Calculations on TiAgGe2 (titanium silver germanide) (P4/nmm, #129) with PET-MAD-S 1.6 (machine-learned potential) yield a formation energy per atom of -0.20 eV atom⁻¹.